First-principles data

gallium monoarsenide (GaAs), Ga<sub>As</sub>-S<sub>As</sub> associate, charge 0, spin 1/2, about C1 symmetry, nucleus: As with 4 Ga at 2.45 to 2.49 Å, 3.94 Å from the atom with the most spin / DD-PBE0 on HSE06 geometries (remark: sensitive to the k-mesh; the sign means little, as η is near 1) / eQV_zz/h at the ⁷⁵As nucleus: -18.7 MHz